PtCuTe2 (No. 123); GGA-PBE (remark: doubtful: it includes the strain energy of another functional's geometry); formation energy: -0.05 eV per atom
ordered Ge1.5Si1.5N4 (No. 174), -1% uniaxial strain along [0001]; GGA-PBEsol; lowest optical phonon at the zone centre (negative if imaginary): 136.2 cm⁻¹; mean electronic relative permittivity: 4.710
AlPO4 (aluminum phosphate) (No. 82); HSE; calculated band gap: 7.56 eV; vs measured: AlPO4 (phase not stated): optical gap = 8.1 eV
Sn4ZnS5 (No. 139), at 3 GPa; r²SCAN+rVV10; change in volume: -6.761 %
ordered Hf0.5Zr0.5 (No. 187); SevenNet-l3i5 (machine-learned potential); shear modulus (Hill average): 23.35 GPa; Young's modulus (Hill average): 64.88 GPa; energy relative to the CuPt type structure: -12.95 meV/atom; Poisson's ratio (Hill average): 0.390; longitudinal speed of sound in a polycrystal: 3.644 km/s; transverse speed of sound in a polycrystal: 1.549 km/s
Mg2SnS3 (No. 164); PET-OMat-S (machine-learned potential); elastic constant C44: 43.88 GPa; Poisson's ratio (Hill average): 0.245; longitudinal speed of sound in a polycrystal: 5.703 km/s; transverse speed of sound in a polycrystal: 3.316 km/s; elastic Debye temperature: 401.5 K
Cu3In2GaO6 (No. 164); GGA-PBEsol; electron effective mass: 0.47 electron masses
Sn2NF4Br (No. 47); PET-MAD-S 1.6 (machine-learned potential); shear modulus (Hill average): 28.11 GPa; Young's modulus (Hill average): 74.71 GPa
ordered Zr0.5Ti0.5N (No. 12), -1.5% uniaxial strain along [001]; r²SCAN; longest distance from Ti to its first shell of neighbours: 2.233 Å; mean transverse strain: 0.406 %
GaAlNP (No. 8); MACE-MPA-0 (machine-learned potential) (remark: without LO-TO splitting); highest zone-center phonon: 614 cm⁻¹
NbP (niobium phosphide) (No. 109), at 7.5 GPa; LAK; volume: 15.7 Å³ per atom
rock-salt SrSe (Fm-3m), -1.2% uniaxial strain along [001]; revPBE (remark: doubtful); electron effective mass: 0.39 electron masses